First-principles data

According to r2SCAN, grain boundary diffusion of O along the Σ5 (310)[001] symmetric tilt grain boundary in fcc Cu (remark: this method missed its lab check) has an Ea along [001], with any defect formation energy included of 0.36 eV, an Ea along [1-30], with any defect formation energy included of 0.77 eV, an activation energy in the easiest direction minus the bulk value of -0.24 eV and a Qgb,min − Q_bulk + E_seg of -1.30 eV.